[r²SCAN] added chlorine atom in amorphous Ru₇₀Ta₃₀, results from individual cells averaged (remark: not checked against measurements; an unconverged hop may be higher; a learned potential made the glass): zero-point correction to the activation energy of permeation (from Cl2 gas) = 0.02 eV
[r²SCAN] added argon atom in amorphous Ru₅₀Ta₅₀, results from individual cells averaged (remark: not checked against measurements; the chain of hops may not join up in DFT; a learned potential made the glass): zero-point correction to the activation energy of permeation (from Ar gas) = 0.03 eV